DFT results

At the CCSD(T)//ωB97X-D3(BJ) level, ion-pair production in the gas phase (e + Bi(NH₂)₃ → Bi(NH₂)₂⁺ + NH₂⁻ + e) (remark: not checked against measurements) shows a 0 K thermochemical limit for the reaction of 8.34 eV.
At the PBE0-D3(BJ)//ωB97X-D3(BJ) level, the gas-phase dissociative electron attachment e⁻ + Ir(dmae) → Ir + dmae⁻ (dmae: 2-dimethylaminoethoxo) (remark: not checked against measurements) shows a 0 K thermochemical limit for the reaction of 1.56 eV.